Simulation summary

Compound	Symmetry	Functional	Remark	Energy of mixing from InGaO3 and AlGaO3 in the P63/mmc structure [meV/atom]
Al1 Ga2 In1 O6	P$\bar{3}$m1	GGA-PBEsol	doubtful: it includes the strain energy of another functional's geometry	22.47